[r2SCAN on HSE06 geometries] 4H-SiC [P63mc], ruthenium replacing silicon (Ru_Si), 4H polytype, charge +1, spin 1/2, on the hexagonal site of Si, about C1 symmetry, nucleus: Si with 4 C at 1.88 to 1.91 Å, 3.1 Å from the atom with the most spin (remark: sensitive to the k-mesh; the isotropic part lacks core polarization): isotropic ²⁹Si hyperfine coupling a = -30.5 MHz, axial ²⁹Si hyperfine coupling b (A∥ = a + 2b) = -4.23 MHz